DFT results

According to PBEsol+D3(BJ), a neutral Cl vacancy in Rb2AuCl (space group R-3m, No. 166) (28-site supercell) (remark: doubtful: the run may have ended in a false, metastable or unconverged electronic or spin state) has a net spin magnetic moment per cell of 0.000 μB and a largest atomic spin magnetic moment of 0.000 μB. At the r2SCAN+rVV10 level, a (100)-oriented surface of Co2PdNi3 (space group C2/m, No. 12) (film thickness 8.2 Å) shows an E_vac − EF of 4.95 eV. At the r2SCAN+D3(BJ) level, OsOBr2 (space group Immm, No. 71) shows a mean atomic volume of 21.0 Å³/atom. According to DFT-HSE06, Cs2NiAs2 (space group C2/c, No. 15) has a lattice parameter a of 7.244 Å, a unit cell dimension b of 14.68 Å and a length of lattice vector c of 6.165 Å. According to BLYP, a (11-20)-oriented surface of CsPtF6 (space group R-3m, No. 166) (film thickness 4.0 Å) (remark: doubtful: it includes the strain energy of another functional's geometry) has a surface energy σ of 0.11 J m⁻². At the r2SCAN+SOC level, a (10-10)-oriented surface of Hf2N (space group P-3m1, No. 164) (film thickness 16.7 Å) shows an E_vac − EF of 3.66 eV. At the DFT-PBEsol level, a neutral I interstitial in SrCuO6I (space group P312) (27-atom cell) (remark: doubtful: two programs disagree under PBEsol) shows a calculated maximum gap around the Fermi energy of 0.567 eV and a calculated ε(lowest unoccupied) − ε(highest occupied) of 0.567 eV. According to PET-OMat-S+D3(BJ) (machine-learned potential), a sheet of InSb3S6 (space group Cmc21) (1 layer) has a heat of formation of -0.23 eV per atom. According to DFT-HSE06, a Si substitutional on O in BaWO4 (space group C2/c, No. 15) (1 out of 16) has an energy of substitution of 7.41 eV. At the MACE-MPA-0 (machine-learned potential) level, an I substitutional on Se (site 4 of 6) in TeSe3O (space group P1, No. 1) (1 out of 18) shows an energy of substitution of -0.49 eV. According to DFT (LDA), MgSc2Mn (space group P4/mmm, No. 123) (remark: doubtful: it includes the strain energy of another functional's geometry) has a heat of formation of -0.02 eV per atom. According to DFT-r2SCAN, the (11-20) surface of ScZrSnC (space group P63mc) (8.3 Å film) has a DOS near EF (about ±0.2 eV) of 0.532 states/eV per atom. At the DFT-PBEsol level, PdPt3Se8 (space group R-3, No. 148) shows a density ρ of 9.519 g/cc, a mean NN distance of 2.530 Å, a lattice parameter a of 8.704 Å, a length of lattice vector c of 10.55 Å, a mean Pd–neighbor distance (6 nearest neighbors) of 2.550 Å and a mean Pt–neighbor distance (6 nearest neighbors) of 2.530 Å. According to DFT-PBEsol, Y8P4TeSe3 (space group Imm2) has a calculated band gap of 0.00 eV. According to vdW-DF-C09, LaYAuZn (space group P4mm, No. 99) (remark: doubtful: it includes the strain energy of another functional's geometry) has a heat of formation of -0.54 eV per atom. According to r2SCAN+rVV10, GeSbF5 (space group P1, No. 1) has a mean atomic volume of 15.1 Å³/atom. At the MS-PBEl level, a Ge substitutional on In in InAl4Te7 (space group Pmn2_1, No. 31) (1 out of 4) shows a calculated maximum gap around the Fermi energy of 1.281 eV and a calculated ε(lowest unoccupied) − ε(highest occupied) of 0.000 eV. At the DFT-PBEsol level, Ti substituting for Co in D019 WCo3 (space group P63/mmc) (1 in 18) shows an energy of substitution of 0.70 eV. At the WC level, Fe13Si2 (space group C2/m) shows a total magnetic moment per atom of 1.73 μB per atom. At the HISS level, a neutral B interstitial in Y6Zn5Sn (space group Immm) (24-atom cell) shows a DOS near EF (about ±0.4 eV) of 0.488 states/eV per atom. According to DFT-HSE06, a (110)-oriented surface of ordered NaCl0.8Br0.2 (space group C2/m, No. 12) (film thickness 3.8 Å) has an EA of 2.07 eV. At the DFT-HSE06 level, an Al substitutional on Ga in CaScGa (space group P4/nmm, No. 129) (1 out of 8) (remark: doubtful: it includes the strain energy of another functional's geometry) shows an energy of substitution of 0.74 eV. According to MACE-MPA-0 (machine-learned potential), a (10-10)-oriented surface of Hf2TiAl3 (space group P6_3/mmc, No. 194) (film thickness 13.9 Å) has a surface energy σ of 1.61 J m⁻². At the DFT-HSE06 level, a (10-11)-oriented surface of IrCo (space group P-3m1, No. 164) (film thickness 6.6 Å) shows a calculated band gap of 0.00 eV.